First-principles data

## Hf4SnTe5 [C2/m]
r2SCAN+rVV10 results
mean Bader charge (Hf): 1.66 e
mean Bader charge (Sn): -1.60 e
mean Bader charge (Te): -1.00 e

## Fr3K(TeO3)2 [P-3m1, no. 164]
r2SCAN+rVV10 results
electron density of states mass: 2.7 m_e
effective density of conduction states at 300 K: 1.1e+20 per cm³
distance to the next conduction band: 0.00 eV
hole mass: 4.1 m_e
hole density of states mass: 14 m_e
effective density of valence states at 300 K: 1.4e+21 per cm³